formula  system  functional  remark  s-electron gain inside the atomic sphere vs. the same atom with no defect
a-InGaZnO₄ (cooling rate 270 K/ps)  Zn atom (with a share of the trapped electrons; neighbours O at 2.13, 2.15, 2.17 and 2.18 Å; nearest metal In at 2.64 Å; 2.59 Å from the defect) at interstitial H (charge -1; as a hydroxyl; nearest metals Ga at 2.5 Å, Ga at 2.6 Å, Zn at 2.6 Å, Ga at 2.8 Å and Zn at 2.9 Å)  DFT-r2SCAN  a learned potential made the glass; it may ionize in a larger cell; metals trap two of the electrons, and in HSE06 such forms are almost never as stable as charge +1  0.06